Computed values

crystal	space group	case	method	result
Ti$_4$N$_3$O	Cmmm, #65	-	MGGAC	DOS within ~0.2 eV of E$_F$ 0.382 states/eV per atom
Sn$_3$Ge$_4$Si$_3$	Imm2, #44	ε$_{biax}$ = +1.5% in the (001) plane, all other strains zero	DFT-PBEsol	DOS within ~0.2 eV of E$_F$ 0.036 states/eV per atom; energy difference ΔE with respect to the unstrained lattice 4.676 meV/atom; half-trace of the in-plane stress tensor (compression negative) 2.023 GPa